With DFT (r2SCAN), we obtain for an O atom (bonded to 1 In, 1 Ga and 1 Zn; to 2 In, 1 Ga and 1 Zn without the defect; 3.32 Å from the defect) at interstitial H (charge -1; as a hydroxyl; nearest metals Zn at 2.4 Å, Ga at 2.5 Å, Ga at 2.5 Å, In at 2.7 Å and Zn at 3.2 Å) in glassy InGaZnO₄ (remark: such values missed their lab check; a learned potential made the glass; metals trap two of the electrons, and in HSE06 such forms are almost never as stable as charge +1; includes a lasting rearrangement of the glass) a ¹⁷O quadrupolar coupling constant C_Q of 5.69 MHz and a quadrupolar asymmetry parameter ηQ of 0.19.